## FeAl2O4 (iron aluminate) [I41/amd, No. 141]
HSE results
calculated energy band gap: 3.4 eV